Calculated properties

CCSD(T) with measured sublimation enthalpies and rev-vdW-DF2's formation energy of the solid gives the reaction 3 Ir(C2H4)2Cp(g) + 5/2 Si2H6(g) → Ir3Si5(s) + 3 CpH(g) + 6 C2H4(g) + 6 H2(g) a reaction enthalpy ΔH at T = 298 K of -5.82 eV. ωB97M(2) with measured sublimation enthalpies gives the reaction Ru(dmpd)2(g) + 3/2 (CH3)3CNH2(g) → Ru(s) + 37/4 C2H4(g) + 3/2 HCN(g) (dmpd: 2,4-dimethylpentadienyl) (remark: the same calculation in ωB97M-V missed its lab check) a reaction enthalpy ΔH at T = 298 K of 8.25 eV. CCSD(T) with measured sublimation enthalpies and rev-vdW-DF2's formation energy of the solid gives the reaction TaBr5(g) + Si2Cl6(g) + 11/2 H2(g) → TaSi2(s) + 5 HBr(g) + 6 HCl(g) a reaction enthalpy ΔH at T = 298 K of 6.12 eV. ωB97M-V with measured sublimation enthalpies gives the reaction Rh(EtCp)(cod)(g) + 81/2 H2O2(g) → Rh(s) + 15 CO2(g) + 51 H2O(g) (cod: 1,5-cyclooctadiene) (remark: this method missed its lab check) a reaction enthalpy ΔH at T = 298 K of -132.02 eV. ωB97M-V with measured sublimation enthalpies gives the reaction MoO2F2(g) + 1/4 (CH3)3CNH2(g) → Mo(s) + CO2(g) + 1/4 NH3(g) + 2 HF(g) (remark: this method missed its lab check) a reaction enthalpy ΔH at T = 298 K of 0.03 eV. ωB97M(2) with measured sublimation enthalpies predicts that the reaction IrH(PF3)4(g) + 23/2 H2O(g) → Ir(s) + 23/4 O2(g) + 4 PH3(g) + 12 HF(g) (remark: the same calculation in ωB97M-V missed its lab check) has a reaction enthalpy ΔH at T = 298 K of 37.03 eV. CCSD(T) with measured sublimation enthalpies and rev-vdW-DF2's formation energy of the solid gives the reaction TiCl4(g) + 2 Si2H6(g) → TiSi2(s) + 2 SiCl2(g) + 6 H2(g) a reaction enthalpy ΔH at T = 298 K of 1.58 eV. CCSD(T) with measured sublimation enthalpies and rev-vdW-DF2's formation energy of the solid gives the reaction Ni(CH2CHCH2)Cp(g) + SiH4(g) → NiSi(s) + 8/5 CpH(g) + 11/5 H2(g) a reaction enthalpy ΔH at T = 298 K of -1.14 eV. ωB97M(2) with measured sublimation enthalpies and rev-vdW-DF2's formation energy of the solid predicts that the reaction 2 TaBr5(g) + 13/3 [Al(CH3)2Cl]2(g) → Ta2Al(s) + 13/3 Al(CH3)Cl2(g) + 10/3 AlBr3(g) + 13 CH3(g) (remark: the same calculation in ωB97M-V missed its lab check) has a reaction enthalpy ΔH at T = 298 K of 25.66 eV. ωB97M-V with measured sublimation enthalpies and rev-vdW-DF2's formation energy of the solid gives the reaction Ni(CH2CHCH2)Cp(g) + Si2H6(g) → NiSi2(s) + 4 C2H2(g) + 4 H2(g) (remark: this method missed its lab check) a reaction enthalpy ΔH at T = 298 K of 5.18 eV. ωB97M(2) with measured sublimation enthalpies and rev-vdW-DF2's formation energy of the solid gives the reaction [NiCl2]2(g) + 7/5 Si2H6(g) → Ni2Si(s) + 2/5 SiHCl3(g) + 7/5 SiCl2(g) + 4 H2(g) (remark: the same calculation in ωB97M-V missed its lab check) a reaction enthalpy ΔH at T = 298 K of -3.83 eV. ωB97M(2) with measured sublimation enthalpies and rev-vdW-DF2's formation energy of the solid predicts that the reaction MoF5(g) + 13/4 SiH3N(CH3)2(g) → MoSi2(s) + 5/4 SiF4(g) + 13/4 CH3NCH2(g) + 13/2 H2(g) (remark: the same calculation in ωB97M-V missed its lab check) has a reaction enthalpy ΔH at T = 298 K of -4.29 eV. ωB97M-V with measured sublimation enthalpies and rev-vdW-DF2's formation energy of the solid gives the reaction Ir(acac)3(g) + 9/2 Al(CH3)2Cl(g) → IrAl3(s) + 3/2 AlCl3(g) + 3 CH2CCHCCH(g) + 6 CO(g) + 27/2 H2(g) + 3 CH3(g) (acac: acetylacetonate) (remark: this method missed its lab check) a reaction enthalpy ΔH at T = 298 K of 23.58 eV. ωB97M(2) with measured sublimation enthalpies and rev-vdW-DF2's formation energy of the solid gives the reaction Ti(CH3)2Cp2(g) + 7/2 [AlCl3]2(g) + 17/2 H2(g) → Al3Ti(s) + 2 AlCp(g) + 2 Al(CH3)Cl2(g) + 17 HCl(g) (remark: the same calculation in ωB97M-V missed its lab check) a reaction enthalpy ΔH at T = 298 K of 23.19 eV. ωB97M(2) with measured sublimation enthalpies and rev-vdW-DF2's formation energy of the solid gives the reaction Pt(CH3)2(cod)(g) + SiH4(g) → PtSi(s) + 5 C2H2(g) + 6 H2(g) (cod: 1,5-cyclooctadiene) (remark: the same calculation in ωB97M-V missed its lab check) a reaction enthalpy ΔH at T = 298 K of 9.55 eV. ωB97M(2) with measured sublimation enthalpies and rev-vdW-DF2's formation energy of the solid gives the reaction TiBr4(g) + 7/2 [AlH(CH3)2]2(g) → TiAl2(s) + 4 Al(CH3)2Br(g) + AlH2(CH3)(g) + 5 CH4(g) (remark: the same calculation in ωB97M-V missed its lab check) a reaction enthalpy ΔH at T = 298 K of -1.66 eV. ωB97M(2) with measured sublimation enthalpies and rev-vdW-DF2's formation energy of the solid predicts that the reaction TiBr4(g) + 3/2 SiH4(g) → TiSi(s) + 1/2 SiBr2(g) + 3/2 H2(g) + 3 HBr(g) (remark: the same calculation in ωB97M-V missed its lab check) has a reaction enthalpy ΔH at T = 298 K of 2.63 eV. CCSD(T) with measured sublimation enthalpies predicts that the reaction Pt(PF3)4(g) → Pt(s) + 4 PF3(g) has a reaction enthalpy ΔH at T = 298 K of 1.70 eV. ωB97M(2) with measured sublimation enthalpies and rev-vdW-DF2's formation energy of the solid gives the reaction 3 IrCp(CO)2(g) + 5/2 SiH2Cl2(g) → Ir3Si(s) + 3 CpH(g) + 3/2 SiCl2(g) + 6 CO(g) + 2 HCl(g) (remark: the same calculation in ωB97M-V missed its lab check) a reaction enthalpy ΔH at T = 298 K of 6.94 eV.